Computed values

Within r2SCAN molecular dynamics, the recoil ejection of HfF4 from the surface of amorphous HfO2 with 6.7 OH per nm², then with OH replaced by F at 6.7 per nm² (kick along the outward normal to the group HfF4 as a whole with ligands that it shared with its neighbours, which has 2 Hf-O and 3 F-Hf bonds to the surface and whose Hf lies 1.90 Å below the highest atom, 1.19 nm² cell at 0 K, one trajectory after a recoil of 11.78 eV) (remark: may be off, as the trajectory didn't conserve energy well; a learned potential made the glass) is found to have a net restoring force F acting on the recoiling HfF4 at 20.04 fs of 6.70 eV/Å, a net restoring force F acting on the recoiling HfF4 at 41.04 fs of 5.52 eV/Å, a net restoring force F acting on the recoiling HfF4 at 65.04 fs of 4.29 eV/Å, a net restoring force F acting on the recoiling HfF4 at 100.96 fs of 2.74 eV/Å, a net restoring force F acting on the recoiling HfF4 at 150.64 fs of 1.31 eV/Å and a net restoring force F acting on the recoiling HfF4 at 220.03 fs of 0.50 eV/Å.